Calculated properties

crystal, space group, system, theory, remark, result
Sr3BeN2O, P4/mmm, "Mg substituting for Be, 1 in 4", PBEsol, -, substitutional energy 2.15 eV
ZrTaW4, P63mc, -, r2SCAN+SOC, doubtful: it includes the strain energy of another functional's geometry, formation enthalpy -0.01 eV per atom
Cd7SSe2Te4, "Cm, no. 8", "Hg substitutional on Cd (Hg_Cd) (site 4 of 7), 1 out of 14", r2SCAN, -, substitutional energy 1.03 eV
Ca4Ir intermetallic, "Pm-3m, no. 221", -, r2SCAN, -, a-axis lattice constant 5.596 Å